DFT results

Q: What does transition-state theory on r²SCAN+rVV10 give for the reaction O-H* + LaCp3 → O-La(C5H5)2* + CpH (LaCp3 = tris(cyclopentadienyl)lanthanum) at a full inhibitor layer of butanethiol (bound by BuSH + OH* → C4H9S* + H2O; 3.3 per nm²), less one molecule per cell, on amorphous HfO$_2$ surface with an OH density of 6.7 nm⁻² (1.19 nm² supercell, gas pressure 10 Pa) (remark: not checked against measurements; one patch of a glass that a learned potential made; with estimated vibrations)?
A: The log10 of the rate constant of desorption of the gaseous product in s⁻¹ (250 °C) is 9.4 and the log10 of the reaction probability per collision (250 °C) is -0.3.

Task: estimate the transition-state theory on HSE06-D3(BJ)//r²SCAN+rVV10 result for the reaction O-H* + Ru(EtCp)2 → O-Ru(EtCp)* + EtCpH (Ru(EtCp)2 = bis(ethylcyclopentadienyl)ruthenium) at a full inhibitor layer of 2,2,6,6-tetramethyl-3,5-heptanedione (enol) (bound by Hthd + OH* → C11H19O2* + H2O; 1.4 per nm²), less one molecule per cell, on amorphous SiO2 with 4.1 OH per nm² (1.45 nm² cell, gas at 10 Pa) (remark: not checked against measurements; one patch of a glass that a learned potential made; the slab has a lower form; with estimated vibrations).
Answer: log10 of the rate constant of desorption of the gaseous product in s⁻¹ (250 °C) 0.1

Task: estimate the transition-state theory on HSE06-D3(BJ)//r²SCAN+rVV10 result for the reaction Cl* + Hf(NEtMe)4 → NEtMe* + HfCl(NEtMe)3 (Hf(NEtMe)4 = tetrakis(ethylmethylamido)hafnium) on (0001)-oriented β-Si$_3$N$_4$ surface functionalized with chlorine at 6.0 atoms/nm² and NH at 6.0 groups/nm² (1.50 nm² supercell, gas pressure 10 Pa) (remark: not checked against measurements).
Answer: log10 of the rate constant of desorption of the gaseous product in s⁻¹ (250 °C) 12.5